DFT results

With DFT-HSE06, we obtain for diffusion of interstitial Co in zinc-blende BAs (path: the lowest for long-range travel, charge +1) (remark: not checked against measurements) a lowest eigenvalue of the saddle-point elastic dipole tensor relative to the orientation-averaged ground state (positive for lattice expansion) of -2.2 eV, a ΔP2 (ΔP1 ≤ ΔP2 ≤ ΔP3), principal values of the saddle-point elastic dipole minus the orientation-averaged ground-state dipole, positive = expansive of 3.8 eV and a highest principal value of the activation elastic dipole tensor (saddle point minus orientation-averaged ground state, positive for expansion) of 8.8 eV.
Calculations on Pt migration by the interstitial mechanism in cubic Y2O3 (Ia-3) (path: the lowest for long-range travel, charge +2) with DFT-HSE06 (remark: a rival form or path lies close; not checked against measurements) yield a lowest eigenvalue of the saddle-point elastic dipole tensor relative to the orientation-averaged ground state (positive for lattice expansion) of -16.2 eV, a ΔP2 (ΔP1 ≤ ΔP2 ≤ ΔP3), principal values of the saddle-point elastic dipole minus the orientation-averaged ground-state dipole, positive = expansive of -2.3 eV and a highest principal value of the activation elastic dipole tensor (saddle point minus orientation-averaged ground state, positive for expansion) of 7.9 eV.
With DFT-HSE06, we obtain for diffusion of interstitial Ca in rhombohedral perovskite LaAlO₃ (path: the lowest for long-range travel along one line, charge +2) (remark: rough, as the host's stress is far from linear; a rival form or path lies close; an unconfirmed saddle; not checked against measurements) a lowest eigenvalue of the saddle-point elastic dipole tensor relative to the orientation-averaged ground state (positive for lattice expansion) of -13.2 eV, a ΔP2 (ΔP1 ≤ ΔP2 ≤ ΔP3), principal values of the saddle-point elastic dipole minus the orientation-averaged ground-state dipole, positive = expansive of -1.6 eV and a highest principal value of the activation elastic dipole tensor (saddle point minus orientation-averaged ground state, positive for expansion) of 26.9 eV.
Calculations on diffusion of interstitial Ta in c-BN (path: the lowest for long-range travel, charge +2) with DFT-r2SCAN (remark: not checked against measurements) yield a lowest eigenvalue of the saddle-point elastic dipole tensor relative to the orientation-averaged ground state (positive for lattice expansion) of -20.7 eV, a ΔP2 (ΔP1 ≤ ΔP2 ≤ ΔP3), principal values of the saddle-point elastic dipole minus the orientation-averaged ground-state dipole, positive = expansive of 12.5 eV and a highest principal value of the activation elastic dipole tensor (saddle point minus orientation-averaged ground state, positive for expansion) of 18.2 eV.
Calculations on diffusion of the Au_{Nb}-V_{Nb} complex in Nb (path: the lowest for long-range travel) with RPBE (remark: an unconfirmed saddle; the same calculation in PBEsol missed its lab check) yield a lowest eigenvalue of the saddle-point elastic dipole tensor relative to the orientation-averaged ground state (positive for lattice expansion) of -3.6 eV, a ΔP2 (ΔP1 ≤ ΔP2 ≤ ΔP3), principal values of the saddle-point elastic dipole minus the orientation-averaged ground-state dipole, positive = expansive of 3.6 eV and a highest principal value of the activation elastic dipole tensor (saddle point minus orientation-averaged ground state, positive for expansion) of 3.6 eV.
With DFT-PBEsol, we obtain for Fe migration by the interstitial mechanism in rutile SnO2 (P42/mnm) (path: the lowest for long-range travel along one line, charge +3) (remark: the supercell may bias an open shell's anisotropy; not checked against measurements) a lowest eigenvalue of the saddle-point elastic dipole tensor relative to the orientation-averaged ground state (positive for lattice expansion) of 2.2 eV, a ΔP2 (ΔP1 ≤ ΔP2 ≤ ΔP3), principal values of the saddle-point elastic dipole minus the orientation-averaged ground-state dipole, positive = expansive of 2.2 eV and a highest principal value of the activation elastic dipole tensor (saddle point minus orientation-averaged ground state, positive for expansion) of 2.4 eV.
With DFT-PBEsol, we obtain for diffusion of interstitial He in hafnon (HfSiO₄) (path: the lowest for long-range travel along one line, charge 0) (remark: not checked against measurements) a lowest eigenvalue of the saddle-point elastic dipole tensor relative to the orientation-averaged ground state (positive for lattice expansion) of -0.9 eV, a ΔP2 (ΔP1 ≤ ΔP2 ≤ ΔP3), principal values of the saddle-point elastic dipole minus the orientation-averaged ground-state dipole, positive = expansive of -0.1 eV and a highest principal value of the activation elastic dipole tensor (saddle point minus orientation-averaged ground state, positive for expansion) of 1.9 eV.
Calculations on diffusion of the Ga_{Zn}-V_{Zn} complex in zinc-blende ZnS (path: the lowest for long-range travel, charge -1) with DFT-r2SCAN (remark: not checked against measurements) yield a lowest eigenvalue of the saddle-point elastic dipole tensor relative to the orientation-averaged ground state (positive for lattice expansion) of -5.8 eV, a ΔP2 (ΔP1 ≤ ΔP2 ≤ ΔP3), principal values of the saddle-point elastic dipole minus the orientation-averaged ground-state dipole, positive = expansive of -3.2 eV and a highest principal value of the activation elastic dipole tensor (saddle point minus orientation-averaged ground state, positive for expansion) of 2.4 eV.
Calculations on K migration by the interstitial mechanism in wurtzite BeO (P63mc) (path: the lowest for long-range travel within one plane, charge +1) with DFT-PBEsol (remark: not checked against measurements) yield a lowest eigenvalue of the saddle-point elastic dipole tensor relative to the orientation-averaged ground state (positive for lattice expansion) of -9.4 eV, a ΔP2 (ΔP1 ≤ ΔP2 ≤ ΔP3), principal values of the saddle-point elastic dipole minus the orientation-averaged ground-state dipole, positive = expansive of -6.7 eV and a highest principal value of the activation elastic dipole tensor (saddle point minus orientation-averaged ground state, positive for expansion) of 17.5 eV.
With DFT-HSE06, we obtain for diffusion of the Zn_{Al}-V_{Al} complex in theta-Al₂O₃ (C2/m, #12) (path: the lowest for long-range travel along one line, charge -4) (remark: the pair may not be bound; a rival form or path lies close; not checked against measurements) a lowest eigenvalue of the saddle-point elastic dipole tensor relative to the orientation-averaged ground state (positive for lattice expansion) of 7.2 eV, a ΔP2 (ΔP1 ≤ ΔP2 ≤ ΔP3), principal values of the saddle-point elastic dipole minus the orientation-averaged ground-state dipole, positive = expansive of 13.0 eV and a highest principal value of the activation elastic dipole tensor (saddle point minus orientation-averaged ground state, positive for expansion) of 29.0 eV.
With DFT-PBEsol, we obtain for diffusion of interstitial Ge in CaF₂ (Fm3̄m, #225) (path: the lowest for long-range travel, charge +2) (remark: depends on the cell's size; not checked against measurements) a lowest eigenvalue of the saddle-point elastic dipole tensor relative to the orientation-averaged ground state (positive for lattice expansion) of 2.2 eV, a ΔP2 (ΔP1 ≤ ΔP2 ≤ ΔP3), principal values of the saddle-point elastic dipole minus the orientation-averaged ground-state dipole, positive = expansive of 11.5 eV and a highest principal value of the activation elastic dipole tensor (saddle point minus orientation-averaged ground state, positive for expansion) of 13.8 eV.
With DFT-PBEsol, we obtain for Pd migration by the interstitial mechanism in MgO (Fm-3m) (path: the lowest for long-range travel, charge +2) (remark: not checked against measurements) a lowest eigenvalue of the saddle-point elastic dipole tensor relative to the orientation-averaged ground state (positive for lattice expansion) of -6.3 eV, a ΔP2 (ΔP1 ≤ ΔP2 ≤ ΔP3), principal values of the saddle-point elastic dipole minus the orientation-averaged ground-state dipole, positive = expansive of 0.2 eV and a highest principal value of the activation elastic dipole tensor (saddle point minus orientation-averaged ground state, positive for expansion) of 4.5 eV.
With DFT-PBEsol, we obtain for Pt migration by the interstitial mechanism in monoclinic ZrO2 (P21/c) (path: the lowest for long-range travel along one line, charge +2) (remark: a rival form or path lies close; not checked against measurements) a lowest eigenvalue of the saddle-point elastic dipole tensor relative to the orientation-averaged ground state (positive for lattice expansion) of -2.2 eV, a ΔP2 (ΔP1 ≤ ΔP2 ≤ ΔP3), principal values of the saddle-point elastic dipole minus the orientation-averaged ground-state dipole, positive = expansive of 14.0 eV and a highest principal value of the activation elastic dipole tensor (saddle point minus orientation-averaged ground state, positive for expansion) of 17.8 eV.
Calculations on Ag migration by the vacancy mechanism in theta-TaN (P-6m2) (path: the lowest for long-range travel within one plane, on Ta's site, paired with a vacancy of Ta) with RPBE (remark: not checked against measurements) yield a lowest eigenvalue of the saddle-point elastic dipole tensor relative to the orientation-averaged ground state (positive for lattice expansion) of -4.8 eV, a ΔP2 (ΔP1 ≤ ΔP2 ≤ ΔP3), principal values of the saddle-point elastic dipole minus the orientation-averaged ground-state dipole, positive = expansive of -2.8 eV and a highest principal value of the activation elastic dipole tensor (saddle point minus orientation-averaged ground state, positive for expansion) of 9.8 eV.
Calculations on diffusion of interstitial Pt in alpha-quartz GeO₂ (P3₁21, #152) (path: the lowest for long-range travel along one line, charge 0) with DFT-PBEsol (remark: a rival form or path lies close; not checked against measurements) yield a lowest eigenvalue of the saddle-point elastic dipole tensor relative to the orientation-averaged ground state (positive for lattice expansion) of -3.4 eV, a ΔP2 (ΔP1 ≤ ΔP2 ≤ ΔP3), principal values of the saddle-point elastic dipole minus the orientation-averaged ground-state dipole, positive = expansive of 1.2 eV and a highest principal value of the activation elastic dipole tensor (saddle point minus orientation-averaged ground state, positive for expansion) of 4.5 eV.